Computed values

| formula | symmetry | theory | bulk modulus [GPa] |
|---|---|---|---|
| Cu2CsSe3 | #63 | r2SCAN+rVV10 | 30 |
| Y6ZnGe2S14 | P3 | r²SCAN | 64 |
| XA-type CoFe2Si | - | r²SCAN | 216 |
| SrCsH3 | #221 | r2SCAN+rVV10 | 22 |